DFT results

PBE run on ilmenite-type LiTaO3, neutral lithium self-interstitial, 40-atom simulation cell finished: maximum host-atom displacement = 0.345 angstrom